Computed values

[r²SCAN] CaFe2O4-type BaDy2O4 (001): surface energy = 0.94 J m-2
[r²SCAN] orthorhombic Hf3Zr6O (001) (Cmc2_1, orthorhombic): surface energy = 1.90 J m-2
[r²SCAN] cubic SrRh4As12 (310) (Im-3, cubic): surface energy = 0.82 J m-2
[r²SCAN] tetragonal BaSnCl2F2 (111) (P4mm, tetragonal) (remark: perhaps lowered by a distortion): surface energy = 0.23 J m-2
[r²SCAN] Sc4ZnS2 (Cmcm), (131) surface: surface energy = 1.14 J m-2
[r²SCAN] orthorhombic TmMnGe (112) (Pnma, orthorhombic): surface energy = 1.35 J m-2
[r²SCAN] MgZrBi (P4/nmm), (001) surface: surface energy = 0.46 J m-2
[r²SCAN] trigonal Sr17MgCu18P18 (10-11) (P-3m1, trigonal): surface energy = 1.03 J m-2
[r²SCAN] monoclinic Mg3Si4O10(O2) (Cc, monoclinic), (001) facet: surface energy = 0.03 J m-2
[r²SCAN] cubic Mg3MnNi2 (110) (Fd-3m, cubic): surface energy = 1.41 J m-2
[r²SCAN] Ba3Rh4Zn4 (I-43m), (411) surface: surface energy = 1.06 J m-2
[r²SCAN] WPd7 (Fm-3m), (110) surface: surface energy = 1.84 J m-2